DFT results

Task: estimate the r²SCAN+U result for Ac2NiRhO6 (P21/c).
Answer: hole effective mass along b 7.9 m_0, hole effective mass along [10−1] 8.3 m_0 and valence-band hole effective mass at an angle of 21° to the reciprocal axis a* 14 m_0

Q: What does r²SCAN with spin–orbit coupling give for LiAsO2 (P21/c)?
A: The spin-splitting energy ΔE (VB) is 0.00 meV, the valence-band spin-splitting coefficient α is 0.00 eV Å, the conduction band spin-splitting energy is 0.00 meV and the conduction-band spin-splitting coefficient α is 0.00 eV Å.

Q: What does DFT-r2SCAN give for Zr3Nb2Ge3 (P6_3/mcm)?
A: The imaginary part of the dielectric constant due to interband transitions at 0.5 eV is 49, the imaginary part of the dielectric constant due to interband transitions at 0.75 eV is 33, the imaginary part of the dielectric constant due to interband transitions at 1 eV is 23, the imaginary part of the dielectric constant due to interband transitions at 1.25 eV is 27, the imaginary part of the dielectric constant due to interband transitions at 1.5 eV is 28 and the imaginary part of the dielectric constant due to interband transitions at 2 eV is 23.

Task: estimate the DFT-r2SCAN result for Ti5FeZn4 (P4/mmm).
Answer: density of states at the Fermi level 0.38 per eV per atom

Q: What does r²SCAN+U give for FeRhNbO6 (P4_2nm)?
A: The E_hull is 88 meV/atom and the mass density is 5.86 g/cc.

Task: estimate the DFT-r2SCAN result for Y2VPt3Ge4 (P-4m2).
Answer: 11 component of the elastic stiffness tensor in Voigt notation 180 GPa, 12 component of the elastic stiffness tensor in Voigt notation 99.8 GPa, 13 component of the elastic stiffness tensor in Voigt notation 122 GPa, 33 component of the elastic stiffness tensor in Voigt notation 184 GPa, 44 component of the elastic stiffness tensor in Voigt notation 52.0 GPa and 66 component of the elastic stiffness tensor in Voigt notation 52.5 GPa

Q: What does r²SCAN+rVV10 give for Ba4AgTlI2 (P2/m)?
A: The ρλ figure of merit along the worst transport axis is 117 ×10⁻¹⁶ Ω m² and the spin polarization P of the electric current is 11 %.

Q: What does DFT-r2SCAN give for CoRu2Ir3 (P2_1/m)?
A: The Bader volume averaged over Co sites is 9.8 Å³, the Bader volume averaged over Ru sites is 12.9 Å³ and the Bader volume averaged over Ir sites is 15.1 Å³.